Compound; System; Method; Remark; Result
hydroxylated α-cristobalite SiO₂(101) (single silanols, 4.9 OH/nm²); band of the torsion of OH bonded to Si (one mode per cell) at the reacting site before the step O-HfCl3* + iPrOH → O-HfCl2(OiPr)* + HCl (earlier: HfCl4 binds at O-H and loses Cl as HCl), simulation cell of 1.6 nm²; r2SCAN+rVV10; not checked against measurements; integrated IR absorption intensity per cell, polarised along the surface normal 3.4 km/mol
a-HfO₂ (6.7 OH/nm²); band of the antisymmetric Hf-O stretch of O bonded to two Hf (one mode per cell) at the reacting site before the step O-HfCl3* + H2O → O-HfCl2(OH)* + HCl (earlier: HfCl4 binds at O-H and loses Cl as HCl), simulation cell of 1.2 nm²; PBEsol; "not checked against measurements; one small patch, and a learned potential made the glass"; integrated IR absorption intensity per cell, polarised along the surface normal 27 km/mol
Si (001) (2×1 phase, H-capped elsewhere); band of the rock of SiH3 bonded to Ge (2 modes per cell) at the reacting site after the step SiH3Cl(g) → SiH3* + Cl* (at the two atoms of one dimer (bare Ge and bare Ge)), simulation cell of 2.4 nm²; PBEsol; "not checked against measurements; the product may have lower forms"; integrated IR absorption intensity per cell, polarised along the surface normal 0.8 km/mol
bare Mo(110); "band of the C-C stretch of CH bonded to two C, Mo and Pt (mixed with the bend of CH bonded to two C and three Mo; skeletal bend at CH bonded to two C and three Mo; the lower in wavenumber of 2 such; one mode per cell) at the reacting site after the step Pt(MeCp)Me3 → Pt(MeCp)Me2* + Me*, 1.1 nm² cell"; r2SCAN+rVV10; "not checked against measurements; other bonds also changed, which the equation doesn't show; the product may have lower forms"; integrated IR absorption intensity per cell, polarised along the surface normal 1.1 km/mol
a-InGaZnO₄ (6.9 OH/nm²); "band of the skeletal bend at C bonded to three C and N (mixed with the skeletal bend at SiH2 bonded to N and O; the 3rd highest in wavenumber of 3 such; one mode per cell) at the reacting site before the step O-SiH2(NHtBu)* + H2O → O-SiH2(OH)* + tBuNH2 (earlier: SiH2(NHtBu)2 binds at O-H and loses NHtBu as tBuNH2), simulation cell of 1.2 nm²"; rev-vdW-DF2; "not checked against measurements; one small patch, and a learned potential made the glass"; integrated IR absorption intensity per cell, polarised along the surface normal 0.1 km/mol
β-Si3N4(0001) with 6.0 NH2 and 6.0 NH per nm²; band of the symmetric N-H stretch of weakly hydrogen-bonded NH2 bonded to Hf and Si (2 modes per cell) at the reacting site after the step N-H* + N-HfCl3* → (N)2HfCl2* + HCl (earlier: HfCl4 binds at N-H and loses Cl as HCl), 1.5 nm² cell; r2SCAN+rVV10; "not checked against measurements; the product may have lower forms"; integrated IR absorption intensity per cell, polarised along the surface normal 3.2 km/mol
pristine Ir(111) slab; "band of the Ir-Si stretch of Si bonded to three C and Ir (mixed with the skeletal bend at Si bonded to three C and Ir; one mode per cell) at the reacting site after the step SiHMe3 → SiMe3* + H*, simulation cell of 1.0 nm²"; r2SCAN+rVV10; "not checked against measurements; the product may have lower forms"; integrated IR absorption intensity per cell, polarised along the surface normal 14 km/mol
dimerized Ge(100)-(2×1) slab with one Ge–SH and one Ge–H bond per dimer (all Ge–SH on the same side of the row); "band of the antisymmetric C-H stretch of CH3 bonded to N (the higher in wavenumber of 2 such; 3 modes per cell) at the reacting site after the step S-H* + Hf(NMe2)4 → S-Hf(NMe2)3* + HNMe2, simulation cell of 1.3 nm²"; PBEsol; "not checked against measurements; the product may have lower forms; rough, from few k-points"; IIR per cell (in-plane, x + y) 46 km/mol